Computed values

EuWO4 (I41/a) was studied in PBE, where its enthalpy of formation equals -2.65 eV atom⁻¹.